Simulation summary

[HSE06] ordered Ag₂Cd₀.₅Hg₀.₅SnS₂Se₂ in #1: ΔH_mix relative to Ag₂CdSnS₂Se₂ (C2) and Ag₂HgSnS₂Se₂ (C2) = 0.007 meV per atom
[GGA-PBEsol] Ta5W4Pd in P4/mmm: frequency of the lowest Γ-point optical mode (negative values denote imaginary frequencies) = 41.94 cm⁻¹
[MACE-MPA-0 (machine-learned potential)] Sr₄Sb₂O in #107 (remark: doubtful): G_Hill = 26.60 GPa, polycrystalline Young's modulus (Hill) = 65.65 GPa, elastic constant C11 = 81.10 GPa, elastic constant C12 = 19.91 GPa, elastic constant C13 = 22.48 GPa, elastic constant C33 = 78.50 GPa
[mBJ] SrAl2S2Se2 in Cccm: orientationally averaged effective hole mass (harmonic average) = 0.914 m₀
[HSE06] HfMoGe in #157, Zr replacing Hf (Zr_Hf), 1 in 9: substitution energy = -0.14 eV
[HISS+SOC] RuOsTe₄(110) surface in #10, 9.6 Å film: calculated band-gap energy = 1.25 eV
[HSE06] ScPd₄Ga₂Al(101̄0) surface in #166, 6.3 Å film: DOS within ~0.2 eV of E_F = 0.382 states/eV per atom
[GGA-PBEsol] Nb3Au2 in I4/mmm, Pb substituting for Au, 1 in 10: lattice parameter a = 3.388 Å, lattice parameter c = 15.26 Å, ⟨d⟩ from the doped site to its 14 NNs = 3.078 Å, volume change per atom = 1.536 %
[HSE06] TaMo₃C₂N₂ in #187: DOS within ~0.4 eV of E_F = 0.189 states/eV per atom
[HSE06] Ce₂Ru₂Al in #64: calculated band-gap energy = 0.00 eV
[r²SCAN-L] Ti₂Mo₂AlC₃ in #156, N replacing C (N_C) (site 6 of 6), 16.7% N: DOS within ~0.4 eV of E_F = 0.475 states/eV per atom
[r²SCAN+rVV10] Co₃Al₄(101̄1) surface in #166, 3.4 Å film: DOS within ~0.2 eV of E_F = 0.517 states/eV per atom, near-E_F spin polarization = -40.24 %, highest spin magnetic moment among all atomic sites = 1.205 μ_B